Calculated properties

TASK gives the (111) surface of Cs2ThCl6 (space group Fm-3m) (12.3 Å film) an ionization potential of 7.6 eV. r2SCAN predicts that a neutral chromium vacancy (Vac_Cr) in V2CrCo (space group No. 123) (pure-element reservoirs, 32-atom supercell) (remark: doubtful) has a formation enthalpy of 2.2 eV. r2SCAN+D3(BJ) gives a freestanding sheet of HfZr2S3Se3 (space group No. 146) (thickness of 2 layers) (remark: doubtful) an ionization potential of 6.2 eV. PBEsol predicts that cadmium on the silver site (CdAg) in AgCN4H4 (space group No. 2) (1 out of 4) has a M_tot per cell of 1 μ_B and a maximum local spin moment of 0.483 μ_B.